Calculated properties

compound & system & theory & remark & binding energy of occupied level 1 (counted from the highest, with levels of like energy grouped) [eV] & binding energy of occupied level 2 (counted from the highest, with levels of like energy grouped) [eV] & binding energy of occupied level 3 (counted from the highest, with levels of like energy grouped) [eV] & binding energy of occupied level 4 (counted from the highest, with levels of like energy grouped) [eV] & binding energy of occupied level 5 (counted from the highest, with levels of like energy grouped) [eV] & binding energy of occupied level 6 (counted from the highest, with levels of like energy grouped) [eV] \\
\hline
gaseous MoO2FCl & name: chlorofluorodioxomolybdenum & G0W0@ωB97X-D3(BJ)//ωB97X-D3(BJ) & not checked against measurements & 12.5 & 12.7 & 12.8 & 13.4 & 14.0 & 14.4 \\